Q: What does r2SCAN+U give for Ba2PtNpO6 (C2/m, No. 12)?
A: The average QTAIM charge of Ba is 1.60 e, the average QTAIM charge of Pt is 0.89 e, the average QTAIM charge of Np is 2.75 e and the average QTAIM charge of O is -1.14 e.

Q: What does r2SCAN meta-GGA give for TiNiGa (P-6m2, No. 187)?
A: The net magnetic moment μ is 0.29 μB/atom.